Calculated properties

Cd1 O4 Zn3 (Amm2)
functional: WC
remark: doubtful: the gap is so narrow that the bands may be inverted
average electron effective mass: 0.09 m_0

Al3PO7 (R3m)
functional: DFT (PBEsol)
average electron effective mass: 0.42 m_0

Li3BiSe3S (Cm)
functional: r2SCAN meta-GGA
remark: doubtful
average electron effective mass: 0.64 m_0

Ga2 S5 (I4/m)
functional: rSCAN
remark: doubtful
average electron effective mass: 0.34 m_0

Ba4 Hf3 O12 Sn1 (P4/mmm)
functional: AK13
average electron effective mass: 0.62 m_0

MgZrIrIn (F-43m)
functional: HLE17
average electron effective mass: 0.71 m_0

Mg5 S1 Se4 (Immm)
functional: r2SCAN meta-GGA
remark: doubtful
average electron effective mass: 0.31 m_0

Pb2Bi2STe4 (R3m)
functional: r2SCAN meta-GGA
average electron effective mass: 0.36 m_0

Cs2 F5 O1 P1 (I4mm)
functional: MS-PBEl
average electron effective mass: 0.58 m_0

O4 Sb1 Sc1 (Cmmm)
functional: SCAN
average electron effective mass: 0.36 m_0

InAl3P2Sb2 (C2)
functional: SG4
average electron effective mass: 0.35 m_0

Cs2 Pd1 Se2 (Immm)
functional: r2SCAN meta-GGA
average electron effective mass: 1.00 m_0

NaSbSSe (R3m)
functional: r2SCAN meta-GGA
average electron effective mass: 0.21 m_0

Hf1 N4 Ti1 Zn2 (P2/m)
functional: DFT (PBEsol)
average electron effective mass: 0.70 m_0

indium(III) arsenate (I4_1/a)
functional: DFT (PBEsol)
average electron effective mass: 0.19 m_0

GaAlTeS (P3m1)
functional: r2SCAN+D3(BJ)
remark: doubtful
average electron effective mass: 0.51 m_0

Hf2 O7 Pb2 Sr1 (I4/mmm)
functional: DFT (PBEsol)
average electron effective mass: 0.62 m_0

C4 Hf2 Sn1 Ti1 (P3m1)
functional: HSE06 hybrid DFT
average electron effective mass: 0.58 m_0

Hg1 Mg1 S2 (I-42d)
functional: DFT (PBEsol)
average electron effective mass: 0.17 m_0

Cu2ZnCl4 (P-42m)
functional: DFT-LDA
average electron effective mass: 0.31 m_0

Al3 Fe2 Ga1 (C2)
functional: HSE06 hybrid DFT
average electron effective mass: 1.06 m_0

Ge3 Mg1 O4 (I4mm)
functional: MVS
average electron effective mass: 0.46 m_0

At4 La4 Se3 Te1 (Cm)
functional: r2SCAN+D3(BJ)
average electron effective mass: 1.86 m_0

Ag3 Bi1 O6 Tl2 (C2/m)
functional: HSE06 hybrid DFT
average electron effective mass: 1.23 m_0

Ca2 N3 Nb1 (C2/c)
functional: DFT (PBEsol)
average electron effective mass: 0.49 m_0

Li5 O6 Rb1 (Imm2)
functional: vdW-DF2
remark: doubtful
average electron effective mass: 1.05 m_0

Au1 Bi1 O8 W2 (P-1)
functional: DFT (PBEsol)
average electron effective mass: 1.13 m_0

MgPb2Se3 (P-3m1), +2.4% biaxial strain in the (0001) plane
functional: DFT-LDA
remark: doubtful: the gap is so narrow that the bands may be inverted
average electron effective mass: 0.11 m_0

Ga1 Se2 Y1 (Pm)
functional: HSE06 hybrid DFT
remark: doubtful
average electron effective mass: 0.22 m_0

Ga2 In2 S1 Se3 (Pm)
functional: r2SCAN+D3(BJ)
average electron effective mass: 0.17 m_0

Al5 Sb3 Se3 (Pmm2)
functional: r2SCAN+SOC
average electron effective mass: 0.25 m_0

Na1 S1 Sc1 Se1 (R3m)
functional: DFT (PBEsol)
average electron effective mass: 0.90 m_0